Computed values

K4Ba4Hg4BiSb3 in P-43m / DFT (r2SCAN) / energy of formation: -0.81 eV/atom